First-principles data

## cubic TaIrSi (space group #216)
HSE results
lowest zone-center optical phonon frequency (negative if imaginary): 204.8 cm⁻¹